First-principles data

slab model of the orthorhombic Pca21 HfO2 (111) surface (free-standing, 10 cation layers), polar axis [001], coverage of 4 H2O per 45 Å² on each face, with 1 H⁺ per 45 Å² shifted from the positive face to the negative face; r2SCAN+rVV10 (remark: not checked against measurements); mean bond length of OH bound to 2 cations (at the polarization's negative face): 2.19 Å; mean Bader charge of OH bound to 2 cations (at the polarization's negative face): -0.70 e; mean Bader charge of H2O bound to no cations (at the polarization's negative face): -0.02 e; mean bond length of H2O bound to 1 cation (at the polarization's negative face): 2.32 Å; mean Bader charge of H2O bound to 1 cation (at the polarization's negative face): 0.01 e